At the HSE06 ΔSCF on r2SCAN+rVV10 geometries level, a surface O atom (bonded to H and Si, and to Mg of the adsorbate; 0.2 Å below the adsorbate-free surface's top heavy atom) beside the adsorbed product of the step O-H* + O-Mg(C5H5)* → (O)2Mg* + CpH (earlier: MgCp2 binds at O-H and loses Cp as CpH) on OH-terminated amorphous SiO2 (4.1 OH nm⁻²) (surface coverage 0.69 nm⁻²) (remark: its lab check passed, but had no case like this; one small patch, and a learned potential made the glass; the surface is metastable, as it has a lower form; the product may have lower forms) shows a core-level O 1s binding energy (from the vacuum level of the adsorbate-free surface, calibrated to one measured line) of 539.92 eV and a core-level O 1s binding-energy shift (relative to the substrate's own line) of 1.75 eV.
According to HSE06 ΔSCF on r2SCAN+rVV10 geometries, a surface O atom (bonded to 2 Hf, and to C of the adsorbate; level with the adsorbate-free surface's top heavy atom) beside intact adsorbed acetic acid on pristine (001) facet of m-HfO2 (surface coverage 0.95 nm⁻²) (remark: its lab check passed, but had no case like this; the surface is metastable, as it has a lower form; at best metastable, as a reacted form is lower; a bond of the surface opens) has a core-level O 1s binding energy (from the vacuum level of the adsorbate-free surface, calibrated to one measured line) of 537.34 eV and a core-level O 1s binding-energy shift (relative to the substrate's own line) of 1.30 eV.
According to RPBE ΔSCF on r2SCAN+rVV10 geometries, an O atom (in CO; bonded to C) of the adsorbed product of the step Ru(dmbd)(CO)3 → Ru(dmbd)(CO)2* + CO* (dmbd = 2,3-dimethylbutadiene) on bare Ru(0001) (coverage 0.99 per nm²) (remark: its lab check passed, but had no case like this; the product may have lower forms) has a core-level O 1s binding energy (from the Fermi level, calibrated to one measured line) of 530.29 eV.
At the HSE06 ΔSCF on r2SCAN+rVV10 geometries level, a surface O atom (bonded to H and Al, and to Sn of the adsorbate; donating an H bond to O; 0.7 Å above the adsorbate-free surface's top heavy atom) beside intact adsorbed SnF4 on hydroxylated (0001) surface of α-Al2O3 with a bridging OH density of 15.3 nm⁻² (surface coverage 0.73 nm⁻²) (remark: its lab check passed, but had no case like this; at best metastable, as a reacted form is lower; a bond of the surface opens) shows a core-level O 1s binding energy (from the vacuum level of the adsorbate-free surface, calibrated to one measured line) of 535.87 eV and a core-level O 1s binding-energy shift (relative to the substrate's own line) of 1.71 eV.
According to RPBE ΔSCF on r2SCAN+rVV10 geometries, an O atom (bonded to 3 Ti of the surface) of reacted OH (split into O (on Ti) and H2O (with OH from the slab, with no bond to the surface)) on O-terminated TiN(111) (1 ML of O on the sites of the next N layer, with H on one third of the O atoms) (surface coverage 1.08 nm⁻²) (remark: its lab check passed, but had no case like this; an idealized termination; other products may be lower) has a core-level O 1s binding energy (from the Fermi level, calibrated to one measured line) of 529.97 eV.
At the HSE06 ΔSCF on r2SCAN+rVV10 geometries level, an O atom (in C2H7InNO; bonded to H and In; accepting an H bond from O, donating an H bond to O) of the adsorbed product of the step O-In(NMe2)2* + H2O → O-In(NMe2)(OH)* + HNMe2 (earlier: In(NMe2)3 monomer binds at O-H and loses NMe2 as HNMe2) on amorphous InGaZnO4 with 6.9 OH per nm² (coverage 0.86 per nm²) (remark: its lab check passed, but had no case like this; one small patch, and a learned potential made the glass; the surface is metastable, as it has a lower form; the product may have lower forms) shows a core-level O 1s binding energy (from the vacuum level of the adsorbate-free surface, calibrated to one measured line) of 536.34 eV and a core-level O 1s binding-energy shift (relative to the substrate's own line) of 1.81 eV.